With MACE-MPA-0 (machine-learned potential), we obtain for Zn6S3SeTe2 (space group Pmm2) (remark: without LO-TO splitting) a highest zone-center phonon of 274 cm-1.

Calculations on ZrTaGe2Si2 (space group C2) with vdW-DF-cx yield a volume of 16.2 Å³/atom.

Calculations on Al2PSb (space group R3m) (biaxial ε∥ = -0.8%, (0001) plane) with PET-MAD-S 1.6 (machine-learned potential) yield a lowest optical phonon at the zone centre (negative if imaginary) of 74.78 cm⁻¹.

With HSE06@PBE, we obtain for alpha-quartz SiO2 (space group P3221) (+2.4% biaxial strain in the (0001) plane, other dimensions held) a calculated band gap of 7.36 eV. Measurements on unstrained SiO2 (quartz, P3121) find a band gap of 9.0 eV (approximate).

With PET-MAD-S 1.6 (machine-learned potential), we obtain for Ta2Nb2CuAgAl10 (space group I4/mmm) (biaxial ε∥ = +1%, (001) plane) a volume of 16.0 Å³/atom.

With r²SCAN+D3(BJ), we obtain for AuSbPI (space group Pmc2_1) (at p = 4 GPa) a density of states within about 0.2 eV of the Fermi level of 0.409 states/eV per atom.

Calculations on Mg2GeSiO6 (space group R3) with GGA-PBEsol yield a lattice constant a of 4.872 Å, a lattice constant c of 13.67 Å, a density of 4.349 g/cm³, a mean distance to the nearest neighbour of 1.859 Å, a shortest distance from Si to its first shell of neighbours of 1.784 Å and a longest distance from Si to its first shell of neighbours of 1.850 Å.

With GGA-PBE, we obtain for cubic VC (remark: without LO-TO splitting) a highest zone-center phonon of 541 cm-1.

With r²SCAN, we obtain for Os2Si3 (space group Pbcn) an electron effective mass of 0.36 m_e.

With LDA, we obtain for WN (space group P6_3/mmc) a density of states within about 0.2 eV of the Fermi level of 0.626 states/eV per atom, a mean Fermi velocity of 4.579 10⁵ m/s, a shear modulus (Hill average) of 127.5 GPa, a Young's modulus (Hill average) of 346.4 GPa, an elastic constant C11 of 631.6 GPa and an elastic constant C12 of 279.6 GPa. Experiment gives WN (phase not stated) a Young's modulus of 390 GPa (single crystal).

With LDA, we obtain for Ga3AlPAs3 (space group Amm2) (+0.8% uniaxial strain along [010]) an electron effective mass of 0.07 m_e.

Calculations on Cu2InGaO4 (space group P-3m1) with GGA-PBE yield a bulk modulus of 130 GPa.